{"compound": "α-Al2O3", "space_group": "R-3c", "system": "Hf on Al's site next to N on O's site, charge -1, spin 1/2, about C1 symmetry, nucleus: O with 3 Al at 1.81 to 1.94 Å and 1 Hf at 2.07 Å, 2.07 Å from the atom with the most spin", "method": "r2SCAN on HSE06 geometries", "remark": "in a test radical the isotropic part was over 25% off the all-electron value", "isotropic ¹⁷O HFCC [MHz]": -3.66, "¹⁷O anisotropic hfi parameter (A∥ − a)/2 [MHz]": -6.74}
{"compound": "monoclinic gallium oxide", "system": "complex formed by Ga-site Ti and a missing Ga atom, charge +1, spin 1/2, on the Ga site with 4 O at a mean 1.84 Å and the Ga site with 4 O at a mean 1.84 Å, about C2 symmetry, nucleus: O with 2 Ga at 1.87 to 2.03 Å and 1 Ti at 2.05 Å, 3.15 Å from the atom with the most spin, mean of 2 alike", "method": "PBEsol on HSE06 geometries", "remark": "the ground state is unsure; may be spin-contaminated", "isotropic ¹⁷O HFCC [MHz]": 32.3, "¹⁷O anisotropic hfi parameter (A∥ − a)/2 [MHz]": 68.4, "oxygen-17 quadrupole coupling constant (QCC) [MHz]": -4.36, "Voronoi atomic spin population ρ [electrons]": -0.437}
{"compound": "HZO", "space_group": "Pc", "system": "complex formed by Hf-site Mg and Hf-site Ta, polar orthorhombic phase, Hf and Zr in alternate (001) planes, charge 0, spin 1/2, about C1 symmetry, nucleus: O with 2 Zr at 2.05 to 2.13 Å and 1 Hf at 2.15 Å, 2.8 Å from the atom with the most spin", "method": "DD-PBE0 on HSE06 geometries", "isotropic ¹⁷O HFCC [MHz]": -4.91, "¹⁷O anisotropic hfi parameter (A∥ − a)/2 [MHz]": -4.18, "oxygen-17 quadrupole coupling constant (QCC) [MHz]": 2.13, "Voronoi atomic spin population ρ [electrons]": 0.022}
{"compound": "argutite (germanium dioxide)", "system": "complex formed by O-site N and O-site N, charge +1, spin 1/2, about C1 symmetry, nucleus: O with 3 Ge at 1.87 to 1.92 Å, 2.46 Å from the atom with the most spin", "method": "r2SCAN on HSE06 geometries", "remark": "this charge is never the stable one; in a test radical the isotropic part was over 25% off the all-electron value", "isotropic ¹⁷O HFCC [MHz]": -3.63, "¹⁷O anisotropic hfi parameter (A∥ − a)/2 [MHz]": -12.3}
{"compound": "monoclinic ZrO2", "space_group": "P21/c", "system": "Pt on Zr's site, charge -3, spin 1/2, about C1 symmetry, nucleus: O with 1 Pt at 2.03 Å and 3 Zr at 2.07 to 2.23 Å, 2.03 Å from the atom with the most spin", "method": "HSE06 hybrid DFT", "remark": "this charge is never the stable one", "isotropic ¹⁷O HFCC [MHz]": -9.41, "¹⁷O anisotropic hfi parameter (A∥ − a)/2 [MHz]": -2.18, "oxygen-17 quadrupole coupling constant (QCC) [MHz]": -2.97, "electric field gradient asymmetry parameter": 0.21, "Voronoi atomic spin population ρ [electrons]": 0.016, "s-projected spin magnetization within the atom's PAW sphere [electrons]": 0.001}
{"compound": "rutile (titanium dioxide)", "system": "complex formed by Ti-site Al and Ti-site Ga, charge -1, spin 1/2, about C1 symmetry, nucleus: O with 1 Al at 1.96 Å, 1 Ga at 2.06 Å and 1 Ti at 2.19 Å, with the most spin", "method": "PBEsol on HSE06 geometries", "remark": "this charge is never the stable one", "isotropic ¹⁷O HFCC [MHz]": -22.8, "¹⁷O anisotropic hfi parameter (A∥ − a)/2 [MHz]": -81.0, "oxygen-17 quadrupole coupling constant (QCC) [MHz]": -6.60, "Voronoi atomic spin population ρ [electrons]": 0.558}
{"compound": "hafnium silicate", "space_group": "I4_1/amd", "system": "Hf-site Co, charge -3, spin 1, about C2v symmetry, nucleus: O with 1 Si at 1.60 Å, 1 Hf at 2.10 Å and 1 Co at 2.15 Å, 2.15 Å from the atom with the most spin, mean of 2 alike", "method": "DD-PBE0 on HSE06 geometries", "isotropic ¹⁷O HFCC [MHz]": -15.6, "¹⁷O anisotropic hfi parameter (A∥ − a)/2 [MHz]": -1.46, "oxygen-17 quadrupole coupling constant (QCC) [MHz]": -2.52, "Voronoi atomic spin population ρ [electrons]": 0.008}
{"compound": "monoclinic hafnium oxide", "space_group": "P2_1/c", "system": "complex formed by Hf-site Lu and a Cu interstitial defect, charge -1, spin 1/2, about C1 symmetry, nucleus: O with 4 Hf at 2.11 to 2.30 Å, 2.87 Å from the atom with the most spin", "method": "r2SCAN on HSE06 geometries", "remark": "this charge is never the stable one; in a test radical the isotropic part was over 25% off the all-electron value", "isotropic ¹⁷O HFCC [MHz]": -19.4, "¹⁷O anisotropic hfi parameter (A∥ − a)/2 [MHz]": -7.59}